Co$_{5}$Pd$_{2}$Pt$_{3}$ [No. 123], Au at the Co position (next to 4 Co, 4 Pd and 4 Pt), 10% Au doping / PBEsol / DOS within ~0.4 eV of E$_{F}$ 1.170 states/eV per atom / near-E$_{F}$ spin polarization -62.52 % / net spin magnetization integrated over the cell 20.45 Bohr magnetons / largest local spin magnetic moment μ$_{spin}$ 1.964 Bohr magnetons
CoFe$_{2}$MnNi$_{2}$ [No. 123], (110) face, 6.9 Å thick / PBEsol / magnetic moment 2.0 Bohr magnetons per atom
Al$_{6}$IrSi$_{2}$ [No. 189], (10$\bar{1}$0) face, 5.8 Å thick / PBEsol / work function 4.2 eV
Mg6CuZn [I4/mmm] / r2SCAN / ΔH$_{f}$ 0.0 eV atom⁻¹
Co$_{3}$Fe [No. 139], (100) face, 5.2 Å thick / r2SCAN / magnetic moment 2.2 Bohr magnetons per atom
BiSb$_{3}$Se$_{6}$ [No. 11], Cl at the Se position (site 4 of 6), 1 of 24 replaced / r²SCAN+D4 (remark: doubtful: it includes the strain energy of another functional's geometry) / substitution energy -0.3 eV
F$_{4}$H$_{4}$O$_{2}$RbV [No. 15] / r²SCAN+D3(BJ) / largest local spin magnetic moment μ$_{spin}$ 1.626 Bohr magnetons
Fe$_{4}$Ge$_{2}$Sc$_{3}$Si$_{2}$ [No. 71] / PBEsol (remark: not the ground state) / DOS within ~0.4 eV of E$_{F}$ 0.904 states/eV per atom / near-E$_{F}$ spin polarization -36.21 % / largest local spin magnetic moment μ$_{spin}$ 1.549 Bohr magnetons
Nb12MoAl3 [Pmmm], neutral Al vacancy (site 1 of 2), 32-atom cell, from the pure elements / PET-OMAD-S (machine-learned potential) / E$_{f}$ 3.3 eV
BaRh$_{2}$Zn [No. 160], (11$\bar{2}$0) face, 10.9 Å thick / HISS+SOC (remark: doubtful: it includes the strain energy of another functional's geometry) / specific surface energy 1.1 J m-2
AlGa$_{4}$P$_{4}$Sb [No. 8] / SevenNet-l3i5 (machine-learned potential) / ΔH$_{f}$ -0.4 eV atom⁻¹
AlGaTe5 [Cmc21] / r²SCAN+rVV10 / avg. distance from Al to its 4 NNs 2.657 Å